Calculated properties

An arsenic substitutional on germanium (site 3 of 3) in hexagonal Pd4GeSi (P-6, no. 174) (1 in 6) was studied in PBE, where its near-Fermi-level density of states (DOS, window half-width ≈ 0.4 eV) equals 0.224 states/eV per atom.
Within PBEsol, a lanthanum substitutional on gadolinium in hexagonal Gd2O3 (1 in 12) is found to have a lattice parameter a of 3.720 Å, a unit cell dimension c of 5.852 Å, a mean dopant–neighbour distance over the 7 closest atoms of 2.467 Å and a change in average atomic volume of 1.252 %.
gamma-Si3N4 (Fd-3m, no. 227) was studied in PBE, where its theoretical largest eigenvalue gap in the neighborhood of the Fermi level equals 3.292 eV and its theoretical energy separation between the highest filled and lowest empty states equals 3.292 eV. Measurements on Si3N4 (Fd-3m) find a band gap of 4.8 eV (c (cubic)).
Within PBEsol, WTiO4 (Cmmm) is found to have a lattice parameter a of 6.631 Å, a lattice constant b of 6.859 Å, a unit cell dimension c of 2.841 Å, a crystal density of 7.601 g/cm3, an average nearest-neighbor distance ⟨d_NN⟩ of 1.971 Å and a minimum nearest-neighbour distance of 1.957 Å.
Within PBE+D3(BJ), a sheet of Hf2ZrSe6 (R-3) (1 layer) is found to have a VBM depth below vacuum of 5.48 eV.
Within PBEsol, tetragonal Fe2Co3Ni3 (P-4m2, no. 115) is found to have a near-Fermi-level density of states (DOS, window half-width ≈ 0.4 eV) of 0.847 states/eV per atom, a spin polarization near the Fermi level of -50.45 % and a maximum spin magnetic moment on a single atom of 2.723 μ_B.
Within rVV10, a (0001)-oriented hexagonal WSi2 surface (P6_422, no. 181) (6.6 Å film) is found to have a theoretical band-gap energy of 0.00 eV. Experimentally, WSi2 (hexagonal, P6222) has a band gap of 0.4 eV (film, thermal gap from intrinsic region above 800 K, metastable phase, sheet resistivity vs temperature).
Within RPBE, a neutral missing phosphorus atom (next to 3 B and 1 Ga) in trigonal GaBP2 (P3m1, no. 156) (36-atom cell) is found to have a total magnetization of the cell of 0.926 μ_B and a maximum spin magnetic moment on a single atom of 0.039 μ_B.
trigonal Zr2SeTe3 (P3m1, no. 156) was studied in LDA, where its near-Fermi-level density of states (DOS, window half-width ≈ 0.4 eV) equals 0.313 states/eV per atom.
RuCS (Pmn21) was studied in PBE, where its theoretical band-gap energy equals 0.00 eV.
monoclinic PbSiCSn (Cm, no. 8) was studied in SevenNet-0 (machine-learned potential), where its ω_max(Γ) of the simulation cell equals 818.2 1/cm.
a (11-20)-oriented hexagonal-diamond Ge surface (P6_3/mmc, no. 194) (8.0 Å film, hydrogen-capped) was studied in HSE06, where its EA equals 2.97 eV.
Within PBE+D3(BJ), an antimony substitutional on tin in trigonal TaSn2Se6 (P-3m1, no. 164) (1 in 8) is found to have a lattice parameter a of 3.710 Å, a unit cell dimension c of 18.24 Å, a mean dopant–neighbour distance over the 6 closest atoms of 2.739 Å and a change in average atomic volume of 0.237 %.
Within PBEsol, a (110)-oriented tetragonal LaPtGe surface (I4_1md, no. 109) (4.5 Å film) is found to have a surface energy σ of 1.11 J/m2.
An ultrathin sheet of rhombohedral PtTe (R-3m, no. 166) (4 layers) was studied in r2SCAN+rVV10, where its vacuum work function equals 4.75 eV.
Within PBE+D3(BJ), a (11-20)-oriented trigonal PbSiC2 surface (P3m1, no. 156) (5.1 Å film) is found to have a theoretical band-gap energy of 0.00 eV.